DFT results

ScHOSe in P21/m, on the lattice of YHOSe by DFT (r2SCAN) → calculated band gap Eg 1.8 eV
CaMg5As4 in P-3m1, -4.5% biaxial strain in the (10-10) plane by r²SCAN-L → calculated band gap Eg 1.0 eV
SrCa5O6 in C2/m by rSCAN → calculated band gap Eg 4.1 eV
Ca3Mg2Cu2As4 in P-3m1 by WC → calculated band gap Eg 0.3 eV
LiTlTiF6 in P312 by hybrid DFT (HSE06) → calculated band gap Eg 5.3 eV
Pt4Pd3Si in I4/mmm by r²SCAN+D3(BJ)-ATM+SOC → calculated band gap Eg 0.0 eV
Sr5Ga in P4/mmm by hybrid DFT (HSE06) → calculated band gap Eg 0.0 eV
Sn2HfSiO6 in R3, -2% (0001) biaxial strain by GW (G0W0 from HSE06) → calculated band gap Eg 3.4 eV
MoW3O12 in Pm, -0.8% biaxial strain in the (001) plane by DFT (PBEsol) (remark: doubtful: two programs disagree under PBEsol) → calculated band gap Eg 1.2 eV
MgCd3Hg2S6 in P3m1, +1.6% uniaxial strain along [11-20], other dimensions held by hybrid DFT (HSE06) → calculated band gap Eg 1.3 eV
AgCuGa2O4 in P-6m2, at 4.5 GPa by hybrid DFT (HSE06) → calculated band gap Eg 1.8 eV
CdHgS2 in P-4m2, (3,3) superlattice by hybrid DFT (HSE06) → calculated band gap Eg 1.1 eV
RbCd2BO3Br2 in R32 by hybrid DFT (HSE06) → calculated band gap Eg 4.0 eV
MoRh in Cmmm, with the lattice vectors of VRh by hybrid DFT (HSE06) → calculated band gap Eg 0.0 eV [expt.: unstrained MoRh (phase not stated): band gap = 0 eV (a metal, no gap)]
WMoSe3Te in P3m1 by HISS → calculated band gap Eg 0.9 eV
Pb6SnS7 in R-3m by HISS → calculated band gap Eg 0.8 eV
LiTiNO in P-6m2, with the lattice vectors of LiZrNO by DFT (LDA) → calculated band gap Eg 0.5 eV
Zr5TaSi4 in P4/m by hybrid DFT (HSE06) → calculated band gap Eg 0.0 eV
Y2PdTe in R3m by DFT (LDA) → calculated band gap Eg 0.0 eV
Cs2NaAlF6 in Fm-3m by vdW-DF-cx → calculated band gap Eg 7.2 eV
Rb2TeCl4I2 in I4/mmm, at 4.5 GPa by DFT (PBEsol) → calculated band gap Eg 1.0 eV
Ti4Pt4Sn3Si in P-43m by LAK → calculated band gap Eg 1.0 eV
Na2SnGeCl6 in R3, under uniaxial strain of -1% in the [1-100] direction by LMBJ → calculated band gap Eg 4.7 eV
SrPbSn2O6 in R3 by hybrid DFT (HSE06) → calculated band gap Eg 3.7 eV
ZnTiN2 in P3m1, with the lattice vectors of ZnHfN2 by DFT (PBEsol) → calculated band gap Eg 1.2 eV
ZnCd4S2Se3 in R3m, +2% (0001) biaxial strain by hybrid DFT (HSE06) → calculated band gap Eg 1.6 eV
MgCd2HgS4 in P3m1 by hybrid DFT (HSE06) → calculated band gap Eg 1.8 eV
TiNb5N6 in R32 by DFT (LDA) → calculated band gap Eg 0.0 eV
MgGaTlSe2Te2 in C2, +4.5% shear, axes [001] and [010] by r²SCAN+SOC → calculated band gap Eg 0.7 eV
Pb2MgI6 in P-31m by evGW0@r²SCAN → calculated band gap Eg 3.9 eV
Y4HfZrN6 in C2/m, -3.6% biaxial strain in the (001) plane, other dimensions held by DFT (LDA) → calculated band gap Eg 0.0 eV
Cs2LiAlCl6 in Fm-3m, at a pressure of 0.5 GPa by TASK → calculated band gap Eg 6.5 eV